Computed values

formula	symmetry	case	theory	remark	result	expt.
WMoVS6	Cm	sheet, 1 layer	DFT-LDA	doubtful: it includes the strain energy of another functional's geometry	formation enthalpy -1.0 eV/atom	-
D022 NbPd3	I4/mmm	(100) surface, 5.8 Å film	GGA-PBE	-	near-Fermi-level density of states (DOS, window half-width ≈ 0.2 eV) 0.960 states/eV per atom	-
α-Na2MoO4	-	molybdenum-site vanadium, 1 in every 8 substituted	GGA-PBEsol	-	calculated largest energy gap near the Fermi level 4.075 eV; calculated occupied-unoccupied gap 0.000 eV	undoped Na2MoO4 (Fd-3m): optical gap 4.57 eV (absorption edge from [F(R)hv]^2 plot, UV-Vis diffuse reflectance)
PbSiC2	R3m	(11-20) slab, thickness t = 5.1 Å	MACE-MPA-0 (machine-learned potential)	-	γ_surf 0.7 J/m^2	-
SnReS4	P-6m2	neutral S vacancy (next to 3 Sn), 24-atom cell, from the pure elements	PBE+rVV10L	doubtful: it includes the strain energy of another functional's geometry	formation energy 1.1 eV	-
ordered Sn0.25Ge0.5Si0.25O2	C2/m	-	r²SCAN	-	cell parameter a 8.782 angstrom; unit-cell parameter b 5.852 angstrom; cell length c 4.470 angstrom; ∠(a, c) of the conventional cell 91.04 degrees	-
TaMo	Cmmm	(100) slab, thickness t = 11.3 Å	r²SCAN	-	vacuum work function 3.8 eV	-
epsilon-Ag3Sn	Pmmn	(100) surface, 4.9 Å film	GGA-PBE	-	near-Fermi-level density of states (DOS, window half-width ≈ 0.2 eV) 0.538 states/eV per atom	-
γ′-TiNi3	-	(111) slab, thickness t = 4.1 Å	MEAM (force field)	-	γ_surf 2.1 J/m^2	-
Co2NiSi6	P-3m1	(10-10) surface, 9.8 Å film	GGA-PBEsol	-	near-Fermi-level density of states (DOS, window half-width ≈ 0.2 eV) 0.432 states/eV per atom	-
ordered W0.5Mo0.5Se2	Pmmn	free-standing 2D crystal, 2-layer stack	PBE+D3(BJ)	-	EA 3.8 eV	-
NbW3S8	Pmm2	sulfur-site tellurium (Te_S) (site 3 of 4), 1 in every 16 substituted	MACE-MPA-0 (machine-learned potential)	doubtful: it includes the strain energy of another functional's geometry	substitutional energy 1.1 eV	-
AgO4I	I-42m	(100) surface, 5.2 Å film	HSE	-	calculated energy band gap 2.4 eV	bulk AgO4I (I41/a): band gap 1.69 eV (direct)
ordered Ta0.5Nb0.5SeTe	Cm	-	PBE+D3(BJ)	-	formation enthalpy -0.6 eV/atom	-
InGaO3	-	(100)-oriented slab, about 13 Å thick, orientation given in the ordered crystal's axes, with scandium in place of the outermost indium	r²SCAN	-	E_vac − E_VBM 6.7 eV	-
SnGeSb4Se8	-	Si substituting for Sb (site 3 of 4) in a sheet, 25% Si	GGA-PBE	doubtful	vacuum work function 5.1 eV	-